Computed values

Formula & Symmetry & Functional & Remark & Result \\
\hline
Sc2TiO5 & Cmc21 & an optimally tuned hybrid (PBE-based) & - & calculated excess of the least direct gap over the band gap, by the optimally tuned hybrid 0.04 eV; tuned share of exact exchange at short range 25.0 %; spread of the Wannier function that it's tuned on 1.09 Å² \\
Ag2HgSiSe3S & Cm, #8 & an optimally tuned hybrid (PBE-based, with a spin-orbit correction) & - & calculated excess of the least direct gap over the band gap, by the optimally tuned hybrid 0.09 eV \\
Tl2TeO3 & P21/c & an optimally tuned hybrid (PBE-based, with a spin-orbit correction) & - & calculated excess of the least direct gap over the band gap, by the optimally tuned hybrid 0.02 eV \\
Al2SnTe & I-42d, #122 & an optimally tuned hybrid (PBE-based, with a spin-orbit correction) & - & calculated excess of the least direct gap over the band gap, by the optimally tuned hybrid 0.08 eV \\
Rb2SnTe5 & I4/mcm, #140 & an optimally tuned hybrid (PBE-based, with a spin-orbit correction) & - & calculated excess of the least direct gap over the band gap, by the optimally tuned hybrid 0.03 eV \\
Ga4TiO8 & C2/m, #12 & an optimally tuned hybrid (PBE-based, with a spin-orbit correction) & - & calculated excess of the least direct gap over the band gap, by the optimally tuned hybrid 0.02 eV \\
CuGaTeSe & I212121, #24 & an optimally tuned hybrid (PBE-based, with a spin-orbit correction) & - & calculated excess of the least direct gap over the band gap, by the optimally tuned hybrid 0.00 eV \\
Ga2Si2O7 & C2/c & an optimally tuned hybrid (PBE-based, with a spin-orbit correction) & - & calculated excess of the least direct gap over the band gap, by the optimally tuned hybrid 0.00 eV \\
CuCdVO4 & Cmcm, #63 & an optimally tuned hybrid (PBE-based, with a spin-orbit correction) & - & calculated excess of the least direct gap over the band gap, by the optimally tuned hybrid 0.09 eV \\
BaNd2S4 & Pnma & an optimally tuned hybrid (PBE-based) & 4f levels left out & calculated excess of the least direct gap over the band gap, by the optimally tuned hybrid 0.00 eV; tuned share of exact exchange at short range 32.2 %; spread of the Wannier function that it's tuned on 2.61 Å² \\
orthorhombic CaTiO3 & Pnma & an optimally tuned hybrid (PBE-based) & - & calculated excess of the least direct gap over the band gap, by the optimally tuned hybrid 0.00 eV; tuned share of exact exchange at short range 23.4 %; spread of the Wannier function that it's tuned on 1.14 Å² \\
Ca3MoO6 & R-3 & an optimally tuned hybrid (PBE-based, with a spin-orbit correction) & - & calculated excess of the least direct gap over the band gap, by the optimally tuned hybrid 0.00 eV \\
ZnIn2SnO6 & Ibca, #73 & an optimally tuned hybrid (PBE-based, with a spin-orbit correction) & - & calculated excess of the least direct gap over the band gap, by the optimally tuned hybrid 0.00 eV \\
Mg2ZnAs2 & P3m1 & an optimally tuned hybrid (PBE-based, with a spin-orbit correction) & - & calculated excess of the least direct gap over the band gap, by the optimally tuned hybrid 0.33 eV \\
ordered CdTe0.2Se0.8 & I-4, #82 & an optimally tuned hybrid (PBE-based, with a spin-orbit correction) & - & calculated excess of the least direct gap over the band gap, by the optimally tuned hybrid 0.00 eV \\
AgCuCdSiS4 & I-4, #82 & an optimally tuned hybrid (PBE-based, with a spin-orbit correction) & - & calculated excess of the least direct gap over the band gap, by the optimally tuned hybrid 0.00 eV \\
YSb3S6 & P21/m, #11 & an optimally tuned hybrid (PBE-based, with a spin-orbit correction) & - & calculated excess of the least direct gap over the band gap, by the optimally tuned hybrid 0.02 eV \\
polar orthorhombic zirconium oxide & - & an optimally tuned hybrid (PBE-based, with a spin-orbit correction) & - & calculated excess of the least direct gap over the band gap, by the optimally tuned hybrid 0.15 eV \\
KSb2Se4 & P-1, #2 & an optimally tuned hybrid (PBE-based, with a spin-orbit correction) & - & calculated excess of the least direct gap over the band gap, by the optimally tuned hybrid 0.30 eV \\
wurtzite-stannite Cu2MgSiS4 & - & an optimally tuned hybrid (PBE-based, with a spin-orbit correction) & - & calculated excess of the least direct gap over the band gap, by the optimally tuned hybrid 0.00 eV \\
SnB4O7 & Pmn21 & an optimally tuned hybrid (PBE-based, with a spin-orbit correction) & - & calculated excess of the least direct gap over the band gap, by the optimally tuned hybrid 0.66 eV \\
NaSbTe2 & R-3m, #166 & an optimally tuned hybrid (PBE-based, with a spin-orbit correction) & - & calculated excess of the least direct gap over the band gap, by the optimally tuned hybrid 0.18 eV \\
Li2Ba4Cd3As6 & Cmcm & an optimally tuned hybrid (PBE-based, with a spin-orbit correction) & - & calculated excess of the least direct gap over the band gap, by the optimally tuned hybrid 0.05 eV \\
ZnSn2O5 & Cmcm, #63 & an optimally tuned hybrid (PBE-based, with a spin-orbit correction) & - & calculated excess of the least direct gap over the band gap, by the optimally tuned hybrid 0.23 eV \\